{"formula": "amorphous SiO2 with 4.1 OH per nm²", "case": "reaction O-H* + SiH3(NSi2H6) → O-SiH3* + disilazane (first ligand exchange), 1.45 nm² cell", "xc": "RPBE//r2SCAN+rVV10", "remark": "not checked against measurements; one patch of a glass that a learned potential made", "adsorption energy before reaction (negative if bound) [eV]": 0.34, "ΔE_rxn from the separated reactants to the separated products [eV]": -0.43, "ΔE_rxn from the separated reactants to the separated products, at the most favourable site found [eV]": -0.41, "reaction energy from separated reactants to adsorbed products, before desorption [eV]": -0.17, "E_des (product) [eV]": -0.25}
{"formula": "Si(100)-(2×1) surface with every surface dimer terminated by one H per atom", "case": "etch step (*Si)2(*SiH)SiH + HCl(g) → (*Si)(*SiH)SiHCl + *SiH (HCl breaking the Si-Si back bond), surface unit cell of 1.18 nm²", "xc": "ωB97M-V//r2SCAN+rVV10", "remark": "not checked against measurements", "adsorption energy before reaction (negative if bound) [eV]": -0.19, "reaction energy relative to the separated reactants [eV]": -0.28}